Calculated properties

| Crystal | System | Functional | Remark | Result |
|---|---|---|---|---|
| P on the Si site at the (113) twin boundary in C54 TiSi2 | replacing Si at 0.5 Å from the GB plane, one solute per 0.72 nm² of boundary, axes chosen so that a < b < c | DFT (r2SCAN) | not checked against measurements | energy of the segregated solute minus that of the solute on a substitutional site in bulk TiSi2 0.01 eV |
| Si substituting for Ti at the coherent interface of C54 TiSi2(001) with O-terminated α-quartz SiO2(0001) | one antisite atom per 0.59 nm², matched at 1:1 surface cells, rotated by 0.1°, SiO2 strained by -2.9% and -3.4%, with a the shortest axis and c the longest | DFT-PBEsol | not checked against measurements; an idealized interface, with no sites tried inside the SiO2; the antisite atom relaxes over 1 Å off that site | lowest segregation energy, referenced to a substitutional site in bulk TiSi2 (negative values favour segregation) -2.99 eV |